First-principles data

crystal	space group	theory	result
C10H8Cl2CoN2	No. 2	r²SCAN+rVV10	local magnetic moment on Co 2.48 μB
MgIrSn	No. 216	DFT-r2SCAN	volume-specific absorption cross-section σ_abs/V of a small sphere in H₂O (400–700 nm) 23 μm²/μm³; volume-specific absorption cross-section σ_abs/V of a small sphere in H₂O (700–1350 nm) 4.5 μm²/μm³
Ru2TiIn	P4/mmm	DFT-r2SCAN	reflectivity at 450 nm 55 %; reflectivity at 550 nm 55 %; reflectivity at 633 nm 52 %; reflectivity at 650 nm 51 %
Na4MoO5	No. 2	DFT-HSE06	calculated energy gap 4.39 eV